| compound | space group | case | functional | remark | result |
|---|---|---|---|---|---|
| BiSbTe₃ | P2/m, no. 10 | cadmium dopant on a bismuth site, ordered alloy | r2SCAN+rVV10 | - | Bader charge on Cd for defect charge state q = -1 0.64 e |
| tetragonal (P42/nmc) HfO₂ co-doped with La on 3.12% and Y on 3.12% of the cation sites, with compensating vacancies on 1.56% of the O sites | - | fully relaxed Hf₃₀LaYO₆₃ supercell, one special quasi-random structure | r2SCAN+rVV10 | the tetragonal cell is distorted, and is tetragonal only on average | Bader charge of La (average) 2.15 e; Bader charge of Hf (average) 2.73 e; Bader charge of Y (average) 2.26 e; Bader charge of O (average) -1.37 e |
| amorphous ternary oxide containing indium and gallium in a mole ratio of 1 to 2 | - | O atom (of a hydroxyl; neighbours Ga at 1.86 Å (which has 5 O), In at 2.28 Å (5 O); H at 0.973 Å; 0.97 Å from the defect) at interstitial H (charge +1; as a hydroxyl; nearest metals Ga at 2.5 Å, In at 2.9 Å, In at 2.9 Å, Ga at 3.0 Å and Ga at 3.2 Å) | r2SCAN with a full core hole | such values missed their lab check; a learned potential made the glass; the structure isn't a minimum in HSE06 | O K-edge onset energy relative to that of the same atom in the defect-free cell 1.69 eV; O K-edge XAS centroid shift vs. the same atom in the defect-free structure 1.03 eV |
| the gas-phase abstraction Ru(cymene)(chd) + CH3 → Ru(cyclo[CH2CHCHCHCHCH])(cymene) + CH4 | - | chd: 1,3-cyclohexadiene, cymene: p-cymene | ωB97X-D3(BJ) | - | r(C–H) of the reacting bond in the first reactant 1.11 angstrom; C–H Mayer bond order in the first reactant (reacting bond) 0.93; atomic charge of Ru in the first reactant from Hirshfeld population analysis 0.32 e; Hirshfeld atomic charge of the carbon at the reaction centre in the first reactant -0.08 e |
| 2H-AlN | - | sulfur dopant on a nitrogen site paired with a zirconium dopant on an aluminum site, charge 0, spin 1, about C3v symmetry, nucleus: Al with 4 N at 1.89 to 1.92 Å, 4.38 Å from the atom with the most spin | PBEsol on HSE06 geometries | - | ²⁷Al quadrupolar coupling constant 3.45 MHz; site spin magnetisation (Voronoi-cell integration) 0.013 electrons |
| gas-phase reaction between Sb(N(CH₃)₂)3 and Si₂H₆ that forms SbH(N(CH₃)₂)2 and CH₃N(CH₃)SiH₂SiH₃ | - | - | PBE0-D3(BJ)//ωB97X-D3(BJ) | not checked against measurements | ΔH of reaction at 298 K -26.0 kJ mol⁻¹ |
| (Li, Hf) co-doped layered hexagonal AlN with 2.08% Li and 4.17% Hf on the cation sites, layers held flat | - | fully relaxed Al₄₅Hf₂LiN₄₈ supercell, one special quasi-random structure | r2SCAN+rVV10 | - | cell volume per cation 19.80 Å³; ratio of the c to the a lattice parameter 1.259 |
| initially clean TiN(100) after adsorption of 8.4 S atoms per nm² | - | periodic surface cell, 0.71 nm² in area | r2SCAN+rVV10 | a rebuilt layer, which a real surface needn't reach; the slab may be too thin | number of back bonds broken in the simulation cell 12 |
| monoclinic HfO₂ | - | silicon dopant on a hafnium site paired with a tin dopant on a hafnium site, most favourable atomic arrangement for each defect charge | DFT (r2SCAN) | the supercell may bias an open shell's anisotropy; not checked against measurements | minimum principal component of the elastic dipole tensor, charge state +1, Fermi level at the valence band maximum (positive for expansion) -7.5 eV; intermediate principal value of the elastic dipole tensor (positive = expansive) for charge state +1, Fermi level at the VBM 5.2 eV; largest eigenvalue of the defect force-dipole tensor at charge +1, with the Fermi level at the valence band edge (positive when the defect expands the lattice) 12.4 eV |
| reactant-side complex (gas-phase protolysis, Hf(CH₃O)₄ + CH₃CH₂OH → Hf(CH₃CH₂O)(CH₃O)₃ + CH₃OH) | - | spin-zero state | r2SCAN-D4//ωB97X-D3(BJ) | not checked against measurements | 298 K enthalpy referenced to the isolated reactants -56.7 kJ mol⁻¹ |
| subsurface N_i in TaSi₂(101̄2) (Si termination) | - | weakest-bound of 10 N_ads per cell (9.8 nm⁻²) taken to its lowest-energy N_sub site ≤ 2.15 Å deep, the rest remaining N_ads | rev-vdW-DF2 | the layer reconstructs the surface, and other reconstructions may be lower; metastable, as a structure with a displaced host atom lies lower | height of the nitrogen atom over the uppermost atoms of the pristine surface -0.97 angstrom; N–Si NN distance 1.78 angstrom; N–Ta NN distance 2.07 angstrom; d(N–N) to the nearest other atom of the adlayer 2.45 angstrom; QTAIM charge of N -1.97 e |
| gas-phase abstraction Ru(cymene)(chd) + OH → Ru(cyclo[CH2CHCHCHCHCH])(cymene) + H2O | - | chd: 1,3-cyclohexadiene, cymene: p-cymene | ωB97X-D3(BJ) | - | Hirshfeld charge q(Ru) in the first product 0.29 e; O-H distance (new bond, second product) 0.96 angstrom; O–H Mayer bond order in the second product (new bond) 1.00; Hirshfeld charge on O in the second product -0.33 e |
| CH₃OH(ads) on CH₂CHCHCH₂-precovered Mo(110) with a CH₂CHCHCH₂ areal density of 1.8 × 10^14 cm⁻² | - | slab area 1.12 × 10⁻¹⁴ cm² per cell | r2SCAN+rVV10//rev-vdW-DF2 | the same calculation in rev-vdW-DF2 missed its lab check on clean surfaces; the layer has a lower arrangement that the search missed | adsorption energy, with more negative values meaning stronger binding -0.83 eV; change in adsorbate binding energy from the clean surface (positive = weakened, negative = strengthened) 0.13 eV |
| monoclinic P21/c HfO₂ co-doped with Sc (6.25%) and V (6.25%) on the cation sublattice | - | fully relaxed Hf₂₈Sc₂V₂O₆₄ supercell, one special quasi-random structure | r2SCAN+rVV10 | - | mean static relative permittivity at constant strain 20.8; lowest principal static κ at fixed strain 15.1; second-largest principal static permittivity at constant strain 22.6; largest eigenvalue of the static dielectric tensor at fixed strain 24.8 |
| clean Cu(111) surface | - | O atom (bonded to C and Ti; one of 2 alike) of intact adsorbed Ti(OMe)4, surface concentration Γ = 1.14 nm⁻² | r2SCAN ΔSCF on r2SCAN+rVV10 geometries | its lab check passed, but had no case like this; the hole is probably overscreened in this small cell; a charge-transfer final state, so the main line may lie higher | O 1s core-level binding energy (CLBE, Fermi-level reference, aligned to one measured peak) 531.69 eV |
| uncoated rutile-phase SnO₂(110) | - | ordered monolayer of the thiol C12H10S (R-SH → RS* + H*, R = biphenyl-4-yl, H* on a surface anion), surface density 2.33 molecules per nm², 1 in each cell | rev-vdW-DF2 | this kind of calculation missed its lab check; sensitive to the slab's thickness; such tilts were far too large | tail-group tilt (from surface normal) 57 ° |
| loss of H⁺ from the neutral complex [Sr(C₄H₄O₆)(H₂O)₆] to give [Sr(C₄H₄O₆)(OH)(H₂O)₅]⁻ in water | - | ligand, in any protonation state: L-tartrate | ωB97M-V/SMD//B3LYP-D4 with no outer waters and a literature proton hydration energy | this method missed its lab check; the method's mean absolute error on like measurements is 4.1 log units | acid dissociation exponent at 25 °C 17.5; standard Gibbs free energy of reaction at 25 °C 99.7 kJ mol⁻¹ |
| elementary step HCOOH* + * → HCO* + OH* on Ir(100) | - | - | optB88-vdW//rev-vdW-DF2 | not checked against measurements | ΔE_rxn (species adsorbed separately) -0.69 eV |
| amorphous In-Ga-Zn oxide (In:Ga:Zn = 2:1:2) | - | O atom (bonded to 1 In, 1 Ga and 1 Zn; 3.23 Å from the defect) at an O vacancy (charge +2; the missing O was bonded to 2 In and 1 Ga; nearest metals Ga at 2.0 Å, In at 2.2 Å, In at 2.5 Å, Ga at 3.3 Å and Zn at 3.6 Å) | HSE06 on r2SCAN geometries | such values missed their lab check; a learned potential made the glass; includes a lasting rearrangement of the glass | ¹⁷O quadrupole coupling C_Q (eQV_zz/h) 4.91 MHz |
| ZnS | P6₃mc, no. 186 | mode I cleavage on (0001), wurtzite, cleaved between planes 2.34 Å apart, Zn-terminated on one face and S-terminated on the other | DFT (r2SCAN) | - | areal density of broken bonds 8.0 per nm²; longitudinal elastic constant normal to the plane 151 GPa |
| a-InGaZnO₄ obtained at a quenching rate of 3 K ps⁻¹ | - | O atom (neighbours Ga at 1.88 Å (which has 4 O), Ga at 1.90 Å (5 O), In at 2.10 Å (5 O)), non-defective cell, melt-quench realization 5, spectrum broadened by 1 eV, photon energies calibrated using the experimental ZnO peak | LAK with a full core hole on r2SCAN geometries | such values missed their lab check; a learned potential made the glass | O K-edge onset energy (σ = 0.25 Mb) 531.95 eV; center of mass of the O K-edge XAS spectrum between 528 and 548 eV 538.73 eV; O K-edge XAS peak position (1st of 2 peaks) 534.9 eV; E_peak (O K-edge XAS, 2nd of 2 peaks) 538.3 eV |
| β-SiC | - | aluminum dopant on a silicon site paired with a boron dopant on a carbon site, most favourable atomic arrangement for each defect charge | DFT (r2SCAN) | not checked against measurements | relaxation volume ΔV_rel of the 0 charge state 8.2 Å³; dE_f/dε for biaxial strain in the (001) plane, tension positive, q = 0 -158 meV/%; dE_f/dε for uniaxial stress ∥ [110] (ε > 0 in tension, q = 0, min. over orientations) -131 meV/%; rate of change of the formation energy with uniaxial-stress tensile strain along [110], q = 0, highest value over orientations -37 meV/% |
| C | Fd3̄m, no. 227 | zinc at a substitutional site, charge 0, spin 1, about C2v symmetry, nucleus: C with 4 C at 1.53 to 1.55 Å, 4.53 Å from the atom with the most spin, mean of 4 alike | PBEsol on HSE06 geometries | - | A_iso(¹³C) 5.14 MHz; axial component b of the carbon-13 hyperfine tensor (A∥ = a + 2b) 1.19 MHz; site spin magnetisation (Voronoi-cell integration) 0.017 electrons |
| rhombohedral LaAlO3 | R-3c | Sc on Al's site, net spin 1 μB at charge +1 and 0 μB at charge 0 | hybrid DFT (HSE06) | - | offset ΔQ of the potential energy curve minima for charge states +1 and 0 2.45 amu^½ Å; largest atom displacement on changing charge state, +1/0 0.19 angstrom |
| interstitial H in amorphous In-Ge oxide (In:Ge = 5:1) | - | mean over sites | HISS | a learned potential made the glass; not checked against measurements; in r2SCAN it would probably ionise first at some sites | smallest activation energy for an elementary H jump between metal cations, charge state -1 0.88 eV |
| B on Si's site near the interface of SiO2 on Si(001) (model 2) | - | 2.8 Å into the Si from interface 1 | hybrid DFT (HSE06) | one site in one model; shallow levels aren't counted; includes a wider rearrangement of the stack | stable charge state throughout the Si band gap -1 e |
| dissociation of adsorbed SiH₂Cl₂ into adsorbed SiH₂Cl and Cl on the Ni-covered, Si-terminated NiSi₂(111) surface (15.6 Ni nm⁻²) | - | slab area 1.15 × 10⁻¹⁴ cm² per cell | RPBE//rev-vdW-DF2 | - | reverse E_a relative to isolated adsorbed products 0.46 eV; transition-state energy relative to the gas-phase reactant -0.44 eV |
| tungstenite (WS₂) | P6₃/mmc, no. 194 | hydrogen in an interstitial position, net magnetization 1 μB (q = 0), 0 μB (q = -1) | HSE06 + one-dimensional multiphonon theory | such values missed their lab check badly, and real capture can be far faster | direct NMP electron capture cross section, 300 K, charge state 0 1.1e-15 cm²; direct NMP electron capture cross section, 150 K, charge state 0 3.6e-16 cm²; direct NMP electron capture cross section, 450 K, charge state 0 1.8e-15 cm²; C_n (300 K, direct multiphonon capture, defect charge q = 0 before capture) 1.8e-08 cm³/s; activation energy of the electron capture cross-section near 300 K, charge state 0 0.04 eV |
| gaseous InMe3(PH3) | - | name: trimethyl(phosphine)indium | binary-encounter-Bethe (BEB) theory on Hartree-Fock orbitals with an ωB97M-V threshold | this method missed its lab check | maximum total electron ionization cross section σ_max 18.5 Å² |
| zirconium silicate model compound SiF₃-OZr(OH)₃ undergoing Si–O cleavage by OH⁻ in aqueous medium | - | 3 additional explicit water molecules, 1 M etchant, associative mechanism | B3LYP-D4/C-PCM | this method missed its lab check; the metal has fewer neighbors than in many solids, so may react far more easily than its film; the metal may hold too few waters; forms with a further bridge, which can be much lower, were left out | Gibbs energy change at 25 °C on going from the structure at the foot of the ωB97M-V barrier to the one at its top 41.8 kJ mol⁻¹ |
| m-HfO₂ in P21/c with Se replacing anions on 6.25% of anion sites | - | no external stress, supercell composition Hf₃₂O₆₀Se₄ | r2SCAN+rVV10 | not checked against measurements | mean electronic dielectric constant 5.07 |
| a free-standing (10-10) film of 6 cation layers cut from wurtzite (P63mc) ZnO | - | 2×1 cell, bare, doped with 1 Be for Zn per 34 Å² cell, dopants in the outermost cation layer | r2SCAN+rVV10 | not checked against measurements | solution energy (taking up wurtzite BeO and giving off wurtzite ZnO) 0.132 eV per Be; vacuum-level step change ΔΔE_vac (doped minus undoped, dopant side minus opposite side) -0.11 eV |